Simulation summary

Compound & Symmetry & Case & Theory & Remark & Result \\
\hline
third transition state in the aqueous cleavage of the Si-O bond of Si(OH)2F-OSi(OH)3 (a cluster model of SiO2) by water (helped by NH4⁺) & - & 3 further explicit waters, etchant at 1 mol/L, associative path; at this point: H transfer & B3LYP-D4/C-PCM & - & Si-O distance (bond to the leaving group) 1.880 Å; magnitude of the imaginary frequency 564 cm-1 \\
bis(N,N'-diisopropylacetamidinato)magnesium adsorbed on α-cristobalite SiO2(101) with 4.9 single silanols per nm² & - & coverage 0.61 per nm², reacted: MgC16H36N4 (with H2 from the surface, on O), 2 Mg-N bonds opened & RPBE-D3//r2SCAN+rVV10 & the same calculation in r2SCAN+rVV10 missed its lab check; other products may be lower & reactive adsorption energy from the gas (negative if exothermic) -3.49 eV \\
Ta(NMe2)5 adsorbed on bare Rh(111) & - & coverage 1.01 per nm², intact & rev-vdW-DF2 & at best metastable, as a reacted form is lower in r2SCAN+rVV10 & shortest bond from adsorbate Ta to surface Rh 2.74 Å \\
bare (0001) face of ruthenium & - & methoxo(methyl)bis(methylcyclopentadienyl)hafnium adsorbed on a full inhibitor layer of acetylacetone (enol) (bound by Hacac → C5H7O2* + ½ H2; 2.5 per nm²), less one molecule per cell,, A = 1.57 nm² per cell & transition-state theory on r2SCAN+rVV10 & not checked against measurements; with estimated vibrations & Arrhenius activation energy of molecular desorption (250 °C) 1.18 eV; log10 of the prefactor of molecular desorption in s⁻¹ (250 °C) 18.8; log10 of the rate constant of molecular desorption in s⁻¹ (150 °C) 4.7; log10 of the rate constant of molecular desorption in s⁻¹ (250 °C) 7.4; log10 of the rate constant of molecular desorption in s⁻¹ (350 °C) 9.2 \\
gas-phase dissociative ionization e⁻ + GaCpCl2 → GaCpCl⁺ + Cl + 2 e⁻ & - & - & ωB97M-V//ωB97X-D3(BJ) & not checked against measurements & thermochemical threshold energy at 0 K 10.58 eV \\
interstitial H in amorphous In-Ga-Zn oxide (In:Ga:Zn = 2:2:1) & - & 168-atom sample no. 7, Fermi level at the conduction band minimum, against ½H2 & DFT (r2SCAN) & a learned potential made the glass; not checked against measurements & formation energy at the most stable site (charge +1) -1.19 eV; formation energy at the most stable site (charge -1, counting only the hydride at -1) 0.83 eV \\
beta-trisilicon tetranitride & P6$_{3}$/m & Si-on-N antisite defect next to H in an interstitial position ($\mathrm{Si_{N}}$–$\mathrm{H_{i}}$), charge +1, spin 1/2, on the N site with 3 Si at a mean 1.74 Å, about Cs symmetry, nucleus: Si with 4 N at 1.70 to 1.83 Å, 4.62 Å from the atom with the most spin & DD-PBE0 on HSE06 geometries & this charge is never the stable one; the isotropic part lacks core polarization & isotropic ²⁹Si hyperfine coupling a -20.8 MHz; axial ²⁹Si hyperfine coupling b (A∥ = a + 2b) -1.68 MHz \\
bare (110) face of tungsten & - & reaction Hf(NO3)4 → HfN4O12* (with its ring open) at a full inhibitor layer of aniline (bound by aniline → C6H6N* + ½ H2; 2.0 per nm²), A = 1.48 nm² per cell & rev-vdW-DF2//r2SCAN+rVV10 & not checked against measurements; from a constrained structure, not a true saddle & transition-state energy (relative to the separated reactants) -3.55 eV \\
ZnInGaO4 & R3m & W on In's site, with the pure elements as reservoirs & hybrid DFT (HSE06) & a hybrid suits this metal reservoir poorly; not checked against measurements & formation energy with Fermi level in mid gap -2.01 eV; most stable charge with Fermi level in mid gap 3 e; formation energy with Fermi level at valence band top (charge +3) -6.57 eV; formation energy with Fermi level at valence band top (charge +2) -4.66 eV; formation energy with Fermi level at valence band top (charge +1) -1.99 eV \\
surface-hydroxylated m-HfO$_{2}$($\bar{1}$11) (2.3 OH_t and 2.3 OH_br per nm²) & - & C atom (in C4H11HfN2; bonded to 2 H, N and Hf) of the adsorbed product of the step O-Hf(NMe2)3* → O-Hf(NMe2)(NMeCH2)* + HNMe2 (earlier: Hf(NMe2)4 binds at O-H and loses NMe2 as HNMe2), adsorbed at an areal density of 0.76/nm² & r2SCAN ΔSCF on r2SCAN+rVV10 geometries & its lab check passed, but had no case like this; the product may have lower forms & core-level C 1s binding energy (from the vacuum level of the adsorbate-free surface, calibrated to one measured line) 288.59 eV \\
bare (110) face of molybdenum & - & reaction [C4H10O3P]* + Mo(PhEt)2 → [C4H10O3P]Mo(PhEt)* + PhEt (Mo(PhEt)2 = bis(ethylbenzene)molybdenum) at a full inhibitor layer of butylphosphonic acid (bound by BuPO3H2 → PC4H10O3* + ½ H2; 5.9 per nm²), less one molecule per cell,, A = 1.54 nm² per cell & rev-vdW-DF2//r2SCAN+rVV10 & not checked against measurements; from a constrained structure, not a true saddle; its electronic state is in doubt; the reference layer relaxed to a lower form & transition-state energy (relative to the separated reactants) 5.10 eV; activation barrier (from the adsorbed state) 5.55 eV \\
near-interface Si dangling bond with three Si neighbours in HfO$_{2}$/SiO$_{2}$/Si(001) & - & 0.6 Å into the Si from interface 4, the lower (001) face of Si against SiO2, total charge 0, reaction: Si• + HF → Si-F + H & RPBE + transition-state theory with a kT/h prefactor & one path at one site in one model; the released atom ends up bonded, not free; not checked against measurements & log10 of the zero-point-corrected reverse rate per second (at 125 °C) -0.3; log10 of the zero-point-corrected reverse rate per second (at 400 °C) 5.4 \\
gaseous SnH2(NMe2)⁻ & - & singlet, anion of: (dimethylamido)dihydridotin & ωB97X-D3(BJ) & - & zero-point energy 2.511 eV \\
H$_{3}$PO$_{4}$ + Zr(OH)$_{3}$(NHZr(OH)$_{3}$) → Zr(OH)$_{3}$(OP(O)(OH)$_{2}$) + Zr(OH)$_{3}$(NH$_{2}$) (aqueous phase) & - & 1 M undissociated species in pure water, implicit solvent only & PBE0-D3(BJ)/SMD//B3LYP-D4 & checked against only a few measurements & Gibbs energy of reaction at 25 °C -95.8 kJ/mol \\
Rh substituting for Al at the asymmetric 52.2° grain boundary (3 -4 0)/(2 -11 10) (Σ75) in CsCl-type RhAl & - & lowest arrangement found, 6.01 antisite atoms per nm² & PBEsol + Landauer transport & the same calculation in r2SCAN missed its lab check on pure metals' clean boundaries; includes any change in the boundary's own structure; a lower structure may exist & specific resistance added to the clean boundary's -0.85 fΩ m² \\
the Σ27 (552)[1-10] symmetric tilt grain boundary in bcc Nb & - & - & DFT (r2SCAN) & this method missed its lab check & grain boundary energy 1.224 J/m²; excess volume per area 0.13 Å \\